compound & symmetry & system & functional & electron affinity [eV] \\
\hline
TeP2O6F2 & P-3 & 2D slab, layer count 1 & rev-vdW-DF2 & 3.78 \\
HgZn3Se4(11-20) & P3m1 & thickness t = 6.1 Å & HISS & 3.62 \\
RbNa5As2 & Immm & (010) surface, 13.4 Å film & sX-LDA & 2.57 \\
GeSi4(101) & I41/amd & 11.5 Å layer with hydrogen surface passivation & DFT-HSE06 & 3.35 \\